DFT results

DFT-HSE06 gives Mg substituting for In (site 3 of 3) in Ba2Ag3In4Ga in C222 (1 in 12) a ΔE_sub of 0.45 eV. DFT-PBEsol predicts that a neutral O vacancy (site 2 of 3) in BaSn2O3 in Pca21 (24-atom cell, from the pure elements) has a defect formation enthalpy ΔHf of 3.90 eV. DFT-PBEsol predicts that a Mg dopant on a Na site (Mg(Na)) in NaTlO2 in I4_1/amd (substitution level 1/8) has a ΔE_sub of -1.78 eV. r2SCAN+D3(BJ) gives I substituting for S (site 1 of 2) in 4Hb-TaS2 in P63/mmc (1 in 24) a unit-cell parameter a of 3.356 angstrom, a cell parameter along the c axis of 24.15 angstrom, a mean dopant-site bond length (CN = 3) of 2.920 angstrom and a ΔV_atom/V_atom of 2.601 %. DFT-HSE06 predicts that a Cr dopant on a Mo site (Cr(Mo)) in TaW6Mo in Cmmm (substitution level 1/4) has a N(E) within ~0.4 eV of EF of 0.312 states/eV per atom. DFT-PBEsol predicts that the Cs2Ga2As2O(110) surface in C2/m (3.8 Å thick layer) has an E_vac − E_CBM of 1.87 eV. DFT-PBEsol gives a Pb dopant on a Pd site (Pb(Pd)) (11-fold site) in hexagonal Pd2Ge in P-62m (8.33% Pb doping) a N(E) within ~0.4 eV of EF of 0.325 states/eV per atom. DFT-PBEsol gives the (001) surface of Y2Al in Pnma (9.4 Å film) a workfunction of 3.46 eV.